{"compound": "amorphous indium gallium oxide with an atomic In:Ga ratio of 1:1", "system": "Ga atom (with a share of the trapped electrons; neighbours O at 1.90, 1.93 and 1.93 Å; nearest metal Ga at 2.66 Å; 1.64 Å from the defect) at an O vacancy (charge 0; the missing O was bonded to 3 Ga; nearest metals Ga at 1.5 Å, Ga at 1.6 Å, Ga at 2.4 Å, In at 3.4 Å and Ga at 3.4 Å)", "method": "HSE06 on r2SCAN geometries", "remark": "such values missed their lab check; a learned potential made the glass", "⁷¹Ga QCC (C_Q) [MHz]": -17.5, "asymmetry ηQ of the quadrupole coupling tensor": 0.50}
{"compound": "pristine (111) facet of Rh", "system": "ordered monolayer of the thiol C11H24OS (R-SH → RS* + ½ H2, R = 11-hydroxyundecyl)", "method": "optB88-vdW on rev-vdW-DF2 geometries", "remark": "not checked against measurements; a small difference, which magnifies errors", "ΔE per added molecule (4.02 → 4.60 molecules/nm², ΔE < 0 favorable) [eV]": -2.5, "ΔE per added molecule (4.60 → 5.36 molecules/nm², ΔE < 0 favorable) [eV]": -2.2}
{"compound": "MgZnO₂:Sn (Pmc2₁, No. 26) with Sn substituting for 3.12% of the Zn (6.6×10²⁰ cm⁻³)", "system": "ordered alloy, periodic array of neutral dopants, at the undoped r2SCAN lattice, no spin-orbit coupling", "method": "LAK on r2SCAN geometries", "remark": "not checked against measurements", "computed mean position of the Sn s gap level above E_VBM [eV]": 1.97, "computed tin s gap-level bottom, from the VBM [eV]": 1.84, "computed upper edge of the Sn s impurity band in the gap, above the VBM [eV]": 2.00, "percentage occupation of the Sn s level in the gap [%]": 100, "Sn share of the in-gap Sn s level [%]": 29}
{"compound": "(101) face of α-cristobalite (SiO₂) bearing 4.9 single silanols (≡Si–OH) per square nanometre", "system": "reaction O-SiH2(NEt2)* + H2O2 → O-SiH2(OOH)* + HNEt2 (co-reactant's ligand exchange; following O-H* + SiH2(NEt2)2 → O-SiH2(NEt2)* + HNEt2; the grafted Si is bonded to one O of the surface), 1.63 nm² cell", "method": "r2SCAN+rVV10", "zero-point energy correction to the adsorption energy before reaction [eV]": 0.08}
{"compound": "NiSi₂", "space_group": "Fm3̄m, No. 225", "system": "Hf on the Si site, rich limits set by the pure elements or spontaneous vacancies, ignoring other compounds", "method": "optB86b-vdW on r2SCAN geometries", "remark": "not checked against measurements", "defect formation energy of dissolved Hf, Ni-rich chemical potentials, bulk Hf reference [eV]": -0.44, "defect formation energy of dissolved Hf, Si-rich chemical potentials, bulk Hf reference [eV]": 0.05}
{"compound": "O-vacancy–F complex near the interface of SiO₂ on the basal polar faces of 4H-SiC", "system": "3.1 Å into the amorphous SiO2 from interface 1, the Si face, (0001), of 4H-SiC against SiO2", "method": "r2SCAN", "remark": "one site in one model; not checked against measurements", "energy required to remove the F atom to a free neutral atom at fixed defect charge +1 [eV]": 7.01, "energy required to remove the F atom to a free neutral atom at fixed defect charge 0 [eV]": 4.61, "binding energy of F relative to the gas-phase atom (Fermi energy at the valence-band maximum of 4H-SiC, positive if favourable) [eV]": 6.38, "energy released on binding a free F atom with the Fermi level in the middle of the 4H-SiC band gap [eV]": 5.40, "energy cost of removing the bound F as a free atom with EF at the conduction band edge of 4H-SiC [eV]": 4.70}
{"compound": "amorphous gallium zinc oxide with an atomic Ga:Zn ratio of 1:5", "system": "O atom (bonded to 4 Zn; to 3 Zn without the defect; 2.79 Å from the defect) at interstitial H (charge -1; as H on metal; nearest metals Zn at 1.6 Å, Zn at 1.7 Å, Ga at 3.3 Å, Zn at 3.4 Å and Zn at 3.5 Å)", "method": "HSE06 on r2SCAN geometries", "remark": "such values missed their lab check; a learned potential made the glass; usually not the lowest form at this charge; includes a lasting rearrangement of the glass", "C_Q(¹⁷O) [MHz]": 1.39}
{"compound": "B(NH₂)₂–NHB(NH₂)₂ cluster model of boron nitride with its B–N bond cleaved by OH⁻ in aqueous solution", "system": "3 further explicit waters, etchant at 1 mol/L, associative path", "method": "ωB97M-V/SMD//B3LYP-D4", "remark": "this method missed its lab check", "relative electronic energy of the product complex (separated reactants set to zero) [kJ/mol]": -73.6}
{"compound": "a parallel bilayer of CdCl2 in AbC BcA stacking", "system": "sites lettered from the bottom, anions in capitals", "method": "optB86b-vdW", "remark": "not checked against measurements", "total energy referenced to the AbC AbC stacking order [meV per unit cell]": 0.29, "perpendicular distance between facing atomic planes of neighbouring layers [angstrom]": 2.967, "rigid-layer shear mode frequency [1/cm]": 16.3, "rigid-layer LBM frequency [1/cm]": 32.3}
{"compound": "(0001) surface of InN, hydrogen-terminated away from the reaction site", "system": "reaction H2(g) + C2H5* → H* + C2H6(g) (exchange with a surface group; the molecule's H atom bonds to the surface group's C atom, and the rest of the molecule stays on the surface) at a surface In atom, H on three top atoms in four, a neighbouring In bears H, 1.30 nm² cell", "method": "rev-vdW-DF2//r2SCAN+rVV10", "remark": "not checked against measurements", "activation energy with respect to the adsorbed reactant [eV]": 0.99, "ETS relative to separated reactants [eV]": 0.86, "ΔE‡_rev (adsorbed products) [eV]": 1.36}
{"compound": "ZrO2", "space_group": "P21/c", "system": "baddeleyite structure, axes a < b < c, β = 99°, in shear on (011) along [100], other stresses relaxed", "method": "r2SCAN", "relative change in shear-plane spacing at 1.4% shear strain [%]": 0.1, "relative change in shear-plane spacing at 3.5% shear strain [%]": 0.2, "relative change in shear-plane spacing at 7% shear strain [%]": 0.4, "relative change in shear-plane spacing at 10.5% shear strain [%]": 0.5, "relative change in shear-plane spacing at 12.2% shear strain [%]": 0.7, "relative change in shear-plane spacing at 14% shear strain [%]": 1.0}
{"compound": "aqueous ligand substitution [WO₂(C₂H₃O₂)(OH)(H₂O)₂] + C₂H₄O₂ → [WO₂(C₂H₄O₂)₂(OH)₂] + H₂O", "system": "ligand, in any protonation state: acetate", "method": "ωB97M-V/SMD//B3LYP-D4 with no outer waters", "remark": "not checked against measurements, and ωB97M-V/SMD's mean absolute error on binding constants is 9.3 log units", "log10 equilibrium constant (25 °C)": -1.1, "ΔG° of reaction at 25 °C [kJ/mol]": 6.3}